Calculated properties

crystal & system & method & remark & result \\
\hline
amorphous In-Zn oxide (In:Zn = 1:5) & metal with the most spin at an O vacancy (charge +1) & HSE06 on r2SCAN geometries & not checked against measurements; a learned potential made the glass; this method's Ga and In couplings were 30 to 70% too small in two measured radicals; the isotropic part lacks core polarization; such forms are almost never the stable ones; most sites may ionize in a larger cell & isotropic ¹¹⁵In hyperfine coupling (mean over 5 sites where that is In) 2414 MHz; isotropic hyperfine coupling constant (hfcc) of indium-115, minimum for the 5 sites in which that atom is indium 1142 MHz; isotropic ¹¹⁵In HFCC (maximum over 5 sites with In as that atom) 4145 MHz; scatter (1σ) of the isotropic ¹¹⁵In hyperfine coupling (over 5 sites where that is In) 1098 MHz \\
one Ti atom on free-standing graphene with a divacancy whose 4 rim atoms are replaced by O & - & RPBE on r2SCAN+rVV10 geometries & not checked against measurements; leaving the opening costs more; a lower state that displaces an atom of the sheet isn't counted & through-sheet diffusion barrier from the deepest site 2.99 eV \\
the reaction Ti(CH3)2Cp2* → Ti(cyclo[CCHCHCHCH])(CH3)2(Cp)* + H* on Al-terminated Al3Ti(110) precovered with 2.7 CH3CH(CH2)CH3 per nm² & 1.87 nm² cell & harmonic transition-state theory on rev-vdW-DF2 & this method missed its lab check on clean surfaces' barriers; the barrier may be too high, as the path starts above the reactants' lowest state; may be too fast, as any rise to the separated fragments isn't counted & log10 of the reactive uptake coefficient at 300 °C, excluding site blocking by the layer -12.2 \\
β-Ga₂O₃(010) slab with a fluorinated surface holding 11.6 F per nm² & ligand transfer F* + BCl3 → Cl* + BFCl2, which hands Cl to a top Ga atom (originally bonded to 3 F and 2 O), 1.37 nm² slab cell & r2SCAN+rVV10 & the ligand ends on another atom; the surface is metastable, as it has a lower form & Cl-Ga distance in the product between the atoms that were meant to bond 3.57 Å \\
InGaZnO₄ in the amorphous phase & Ga atom (bonded to 4 O; 3.70 Å from the defect) at interstitial H (charge -1; as H on metal; nearest metals Zn at 1.7 Å, Zn at 1.7 Å, Ga at 2.8 Å, Zn at 3.4 Å and Ga at 3.5 Å) & HSE06 on r2SCAN geometries & such values missed their lab check; a learned potential made the glass; usually not the lowest form at this charge; includes a lasting rearrangement of the glass & ⁷¹Ga quadrupolar coupling constant C_Q 20.4 MHz \\
electron-attachment-induced cleavage of vapor-phase RuHF into neutral RuH and the atomic fluorine anion & - & CCSD(T)//ωB97X-D3(BJ) & not checked against measurements; a ground state's spin is unsure & minimum energy thermochemically required for the reaction at 0 K 1.15 eV \\
4H-SiC(0001), with one H on each top Si atom & F atom (in CHF2; bonded to C; one of 2 alike) of reacted CF2 (turned into CHF2 (with H from the slab, on Si)), coverage 1.02 per nm² & PBEsol ΔSCF on r2SCAN+rVV10 geometries & other products may be lower & fluorine 1s ionisation energy referred to the adsorbate-free surface's vacuum level after calibration against a single measured line 691.59 eV \\
Pca2_1 Hf₀.₅Zr₀.₅O₂ (101) slab in vacuum (8 cation layers) & polar axis c, Hf and Zr in alternate planes, with 1 × (O replaced by N on the positive face and O replaced by F on the negative face) per 37 Å² cell & one-shot HSE06 on r2SCAN+rVV10 orbitals and geometries & not checked against measurements; the k-mesh can miss a band edge & ionization energy at the positive polar face 7.09 eV; ionization energy of the negative polar surface 7.72 eV; electron affinity of the positive polar surface 2.20 eV; electron affinity (EA) on the face with negative polarisation charge 2.83 eV; calculated band gap Eg (counting any surface states) 4.89 eV \\
amorphous In-Ga oxide (In:Ga = 1:2) & In atom (neighbours O at 2.07, 2.11, 2.12 and 2.35 Å; nearest metal Ga at 3.20 Å; 2.1 Å from the defect) at an O vacancy (charge +1; the missing O was bonded to 2 In and 1 Ga; nearest metals Ga at 1.9 Å, In at 2.1 Å, In at 2.7 Å, Ga at 3.5 Å and Ga at 3.5 Å) & DFT-r2SCAN & not checked against measurements; a learned potential made the glass; this method's Ga and In couplings were 30 to 70% too small in two measured radicals; the isotropic part lacks core polarization; this form is never the stable one in HSE06 & isotropic hyperfine interaction with the indium-115 nucleus 1446 MHz; principal hyperfine parameter Aii of ¹¹⁵In (smallest in magnitude) 1386 MHz; ¹¹⁵In hyperfine interaction along the principal axis of second-strongest coupling 1389 MHz; largest-magnitude principal value of the ¹¹⁵In hyperfine tensor 1564 MHz \\
amorphous-phase Al₂O₃, θ(F) = 7.2 nm⁻² & reaction Al(hfac)2* + F* + Hhfac(g) → Al(hfac)3* + HF(g) at a top Al atom (originally bonded to 2 O and 2 F), 1.11 nm² slab cell & RPBE//r2SCAN+rVV10 & not checked against measurements; a state may be metastable; crowded by its periodic images; one patch of a glass that a learned potential made; the surface is metastable, as it has a lower form & ligand uptake energy (negative = exothermic) 2.04 eV \\
silyl-transfer reaction VOCl₃ + SiH₄ → VO(SiH₃)Cl₂ + HCl in the gas phase & - & r2SCAN-D4//ωB97X-D3(BJ) & not checked against measurements & enthalpy of the singlet transition state relative to the separated reactants at 298 K 152.6 kJ/mol \\
fluorosilicate glass (SiOF) with 7% F (modelled as Si36F8O68) & one Xe atom, at one cell's lowest site, centred 3.3 Å from the nearest atom of the undisturbed glass, closest contact Xe to F 3.36 Å & rev-vdW-DF2 on r2SCAN+rVV10 geometries & not checked against measurements; the glass is a bond-switching model & E_sol (vs. free gas, < 0 if bound) -0.28 eV \\
Zr(CH2)(CH3) adsorbed on Si-terminated ZrSi2(021) (axes c < a < b) & - & optB88-vdW//rev-vdW-DF2 & the same calculation in rev-vdW-DF2 missed its lab check & formation energy, ΔE_form, using solid Zr, CH₄ gas and H₂ gas as references -0.07 eV \\
conversion of CH₃C(O)OOH and GeH(GeH₃)(SiH₃)₂ to CH₃COOH and GeH(SiH₃)₂(OGeH₃) in an aqueous medium & non-ionized species at 1 mol·L⁻¹ in pure water, solvent not modeled explicitly & ωB97M-V/C-PCM//B3LYP-D4 & checked against only a few measurements & free energy of reaction ΔGr (T = 25 °C) -326.1 kJ/mol \\
free-standing fluorite (Fm-3m) CeO₂(110) slab with 8 cation layers & double-sided HF adsorption, 4 per side per 42 Å² cell & one-shot HSE06 on r2SCAN+rVV10 orbitals and geometries & not checked against measurements; sensitive to the arrangement of H; one-shot gaps come out too wide in this compound; the k-mesh can miss a band edge & average electron affinity (EA) of the top and bottom surfaces 3.71 eV; calculated band gap Eg (counting any surface states) 4.51 eV \\
(2×1)-reconstructed Si(100) surface with each dimer capped by one OH and one H and all OH on the same side of the row & band of the antisymmetric C-H stretch of CH3 bonded to C (6 modes per cell) at the reacting site after the step O-H* + Hf(NEtMe)4 → O-Hf(NEtMe)3* + HNEtMe, 1.2 nm² per periodic cell & r2SCAN+rVV10 & the product may have lower forms & mean length of the bonds involved in the stretch 1.093 angstrom; bond-parallel Cartesian force constant k∥ between the two bonded atoms 29.7 eV/Å² \\